{"compound": "Au3TaTe4", "space_group": "P-43m", "method": "r2SCAN+rVV10", "electron effective mass m* [m_e]": 1.40}
{"compound": "La2GaAl2Si", "space_group": "P-6m2", "method": "r2SCAN", "imaginary part of the dielectric constant due to interband transitions at 0.5 eV": 3.0, "imaginary part of the dielectric constant due to interband transitions at 0.75 eV": 6.0, "imaginary part of the dielectric constant due to interband transitions at 1 eV": 18, "imaginary part of the dielectric constant due to interband transitions at 1.25 eV": 25, "imaginary part of the dielectric constant due to interband transitions at 1.5 eV": 26, "imaginary part of the dielectric constant due to interband transitions at 2 eV": 17}
{"compound": "Ba2Pt3NbO12", "space_group": "C2", "method": "HSE06", "calculated Eg (one spin channel) [eV]": 2.92}
{"compound": "RaMn3(PO4)3", "space_group": "Imma", "method": "r2SCAN+U", "number of 3d electrons per manganese atom in filled states": 5.1, "manganese 3d band centre (filled states only, valence band top at zero) [eV]": -2.91, "number of 3p electrons per phosphorus atom in filled states": 1.1, "phosphorus 3p band centre (filled states only, valence band top at zero) [eV]": -6.17, "number of 2p electrons per oxygen atom in filled states": 5.1, "oxygen 2p band centre (filled states only, valence band top at zero) [eV]": -4.04}